With BLYP, we obtain for elemental ruthenium a softest optical mode frequency at q = 0 (negative if unstable) of 177.8 1/cm. With PET-OMat-S (machine-learned potential), we obtain for gallium orthovanadate (Cmmm, orthorhombic) a softest optical mode frequency at q = 0 (negative if unstable) of -303.2 1/cm. Calculations on Y3Ni4Sn4 (Immm) with MACE-MPA-0 (machine-learned potential) yield a softest optical mode frequency at q = 0 (negative if unstable) of 30.37 1/cm. With r2SCAN, we obtain for AgCuSbO₃ (Pc, monoclinic) a softest optical mode frequency at q = 0 (negative if unstable) of 37.04 1/cm, a mean clamped-ion dielectric constant of 6.303 and a zero-frequency electronic refractive index (directional average) of 2.511. With MACE-MPA-0 (machine-learned potential), we obtain for Ca2IrInO6 (C2/m) a softest optical mode frequency at q = 0 (negative if unstable) of 66.48 1/cm. With PBEsol, we obtain for NpPd3 (P63/mmc) a softest optical mode frequency at q = 0 (negative if unstable) of 57.91 1/cm. With PET-OMat-S+D3(BJ) (machine-learned potential), we obtain for C6H4S4 (P-1) (at 2 GPa) a softest optical mode frequency at q = 0 (negative if unstable) of 13.33 1/cm. Calculations on Co3Fe3Cu2 (Cmmm) with PET-OMat-S (machine-learned potential) yield a softest optical mode frequency at q = 0 (negative if unstable) of 92.79 1/cm. With LDA, we obtain for C₂HgN₂Te₂ (C2/m, monoclinic) a softest optical mode frequency at q = 0 (negative if unstable) of -47.49 1/cm. With SevenNet-0+D3(BJ) (machine-learned potential), we obtain for C₄H₁₂Br₄CuN₂ (C2/c, monoclinic) (at a pressure of 12 GPa) (remark: doubtful: it relaxed to a cell whose proportions differ from the given one's by over 8%) a softest optical mode frequency at q = 0 (negative if unstable) of 39.04 1/cm. With PET-OMAD-S (machine-learned potential), we obtain for MgCdCu₃Al intermetallic (P6₃mc, hexagonal) a softest optical mode frequency at q = 0 (negative if unstable) of 83.16 1/cm. With SevenNet-l3i5 (machine-learned potential), we obtain for the potassium bismuth niobium oxide KBiNb₂O₆ (I4̄2m, tetragonal) a softest optical mode frequency at q = 0 (negative if unstable) of -80.45 1/cm. Calculations on 4H-zinc monosulfide (P6₃mc, hexagonal) (P63mc before relaxation) with PBEsol yield a softest optical mode frequency at q = 0 (negative if unstable) of 55.42 1/cm, a mean clamped-ion dielectric constant of 6.061, a zero-frequency electronic refractive index (directional average) of 2.462 and a linear birefringence (e-ray index minus o-ray index) of 0.012. In experiments on ZnS (phase not stated), the refractive index is 2.4 (approximate). In experiments on ZnS (sphalerite, F-43m), the electronic permittivity is 5.2. In experiments on ZnS (wurtzite, P63mc), the size of the birefringence is 0.004 (single crystal, at 1400 nm). Calculations on the iron palladium boride FePdB₂ (Imma, orthorhombic) with MACE-MPA-0 (machine-learned potential) yield a softest optical mode frequency at q = 0 (negative if unstable) of 83.55 1/cm. With PET-OMat-S (machine-learned potential), we obtain for the cobalt nickel rhodium selenide CoNiRhSe₄ (Cm, monoclinic) a softest optical mode frequency at q = 0 (negative if unstable) of 51.51 1/cm. Calculations on Ba2IrZnO6 (Fm-3m) with MACE-MPA-0 (machine-learned potential) yield a softest optical mode frequency at q = 0 (negative if unstable) of 81.03 1/cm. Calculations on HfFePd₆ intermetallic (P4/mmm, tetragonal) with PET-OMat-S (machine-learned potential) (remark: not the ground state) yield a softest optical mode frequency at q = 0 (negative if unstable) of 58.04 1/cm. Calculations on Li₉Zn₂ intermetallic (C2/m, monoclinic) with MACE-MPA-0 (machine-learned potential) yield a softest optical mode frequency at q = 0 (negative if unstable) of 75.72 1/cm. Calculations on Mg₃Cd₂S₃Se₂ (Imm2, orthorhombic) with PET-OMAD-S (machine-learned potential) yield a softest optical mode frequency at q = 0 (negative if unstable) of 35.73 1/cm. Calculations on TiCa₄SiO₈ (Cmmm, orthorhombic) with SevenNet-0 (machine-learned potential) yield a softest optical mode frequency at q = 0 (negative if unstable) of -72.50 1/cm. With SevenNet-l3i5 (machine-learned potential), we obtain for Ca3CuN2O (P4/mmm) a softest optical mode frequency at q = 0 (negative if unstable) of 120.1 1/cm. Calculations on the cadmium beryllium telluride Cd₂Be₃Te₅ (I4̄m2, tetragonal) with PBEsol yield a softest optical mode frequency at q = 0 (negative if unstable) of 33.72 1/cm. Calculations on ScPd2Ga (Cmcm) with MACE-MPA-0 (machine-learned potential) yield a softest optical mode frequency at q = 0 (negative if unstable) of 76.39 1/cm. Calculations on AuAgCaSiTe₃Se (P1, triclinic) with PET-OMat-S (machine-learned potential) yield a softest optical mode frequency at q = 0 (negative if unstable) of 15.66 1/cm. With MACE-MPA-0 (machine-learned potential), we obtain for the silver indium bismuth antimonide Ag₆In₂BiSb (P6̄m2, hexagonal) a softest optical mode frequency at q = 0 (negative if unstable) of -34.31 1/cm. With PBEsol, we obtain for the hafnium tin oxide HfSn₃O₈ (Cmmm, orthorhombic) (biaxially strained by -2.25% in the (100) plane) a softest optical mode frequency at q = 0 (negative if unstable) of 67.77 1/cm, a mean clamped-ion dielectric constant of 4.378 and a zero-frequency electronic refractive index (directional average) of 2.092. Calculations on C5H7N3O3 (P21/c) (at 4 GPa) with r2SCAN+D3(BJ) yield a softest optical mode frequency at q = 0 (negative if unstable) of 43.78 1/cm. With MACE-MPA-0 (machine-learned potential), we obtain for NiIn₅ intermetallic (I4/mcm, tetragonal) a softest optical mode frequency at q = 0 (negative if unstable) of 39.63 1/cm. With PET-OMAD-S (machine-learned potential), we obtain for GaAl₃Zn₄Rh₄Ir₄ (P4̄2m, tetragonal) a softest optical mode frequency at q = 0 (negative if unstable) of 93.03 1/cm. Calculations on Ti₃Ga₃Al₂ intermetallic (Pmmm, orthorhombic) with PBEsol yield a softest optical mode frequency at q = 0 (negative if unstable) of 114.2 1/cm. Calculations on AgCuSnTe3 (P21/m) with SevenNet-l3i5 (machine-learned potential) yield a softest optical mode frequency at q = 0 (negative if unstable) of 21.56 1/cm. With PBEsol, we obtain for the potassium lanthanum tin oxide KLaSn₂O₆ (P4/mmm, tetragonal) a softest optical mode frequency at q = 0 (negative if unstable) of 34.38 1/cm, a mean clamped-ion dielectric constant of 4.631, a zero-frequency electronic refractive index (directional average) of 2.152 and a linear birefringence (e-ray index minus o-ray index) of -0.023.